{"compound": "monoclinic Mo2Nb2S3Se5", "space_group": "Cm", "method": "r²SCAN+rVV10", "mean density of states in a window of roughly ±0.4 eV centred on EF [states/eV per atom]": 0.324}